DFT results

## Bi2SnS5 (R-3m, #166)
r²SCAN+rVV10 results
ΔEf: -0.35 eV/atom

## Cr4SeS5 (Iba2, #45)
r²SCAN+rVV10 results
ΔEf: -0.94 eV/atom